| crystal | space group | method | bulk elastic modulus [GPa] |
|---|---|---|---|
| Ir1 Mg1 Ti1 Zn1 | F-43m | DFT (PBEsol) | 147 |
| Mg3Ti2Ru | P4/mmm | DFT (PBEsol) | 73 |
| Se1 Te5 Zn6 | Pmm2 | PET-MAD-S 1.6 (machine-learned potential) | 49 |
| Cs1 Fr2 I6 K3 | C2/m | DFT (PBEsol) | 11 |
| B2 Ta2 V1 | P4/mbm | DFT (PBEsol) | 281 |
| Ga2 S1 Se2 | Imm2 | DFT (PBEsol) | 33 |
| Sc2InAlN4 | P3m1 | PET-OMAD-S (machine-learned potential) | 145 |
| Ca2 O3 Zn1 | C2/m | DFT (PBEsol) | 131 |
| CaLaPdCu | Amm2 | DFT (PBEsol) | 56 |
| As2 Lu1 Ta1 | P63/mmc | SevenNet-0 (machine-learned potential) | 114 |
| Cr1 Mo1 Ta4 Ti4 | P-1 | DFT (PBEsol) | 171 |
| Cu1 Ga1 Zr6 | Pm-3 | DFT (PBEsol) | 111 |
| Ga2Si2O7 | Fd-3m | MACE-MPA-0 (machine-learned potential) | 238 |
| B4AsP3 | Cm | r2SCAN meta-GGA | 163 |
| ScCuOSe | P4/nmm | PET-OMat-S (machine-learned potential) | 87 |
| O2 Sc6 Si1 Sn1 | Fm-3m | HSE06 hybrid DFT | 114 |
| Cl1 Na3 O4 Te1 | P-43m | MACE-MPA-0 (machine-learned potential) | 29 |
| BeZnCd4S6 | Cm | DFT (PBEsol) | 69 |
| HfAu3S4 | P-43m | PET-OMat-S (machine-learned potential) | 31 |
| Lu1 O8 Sc1 Ta2 | P2 | PET-OMAD-S (machine-learned potential) | 133 |
| Al5 Nb1 Rh4 | P4/mmm | HSE06 hybrid DFT | 200 |
| Cd2 Pd1 Y3 | P4/mmm | DFT (PBEsol) | 73 |
| Mo1 Ru1 Ti2 | Fm-3m | DFT-LDA | 223 |
| Hf2 Si6 W1 | C222 | SevenNet-0 (machine-learned potential) | 171 |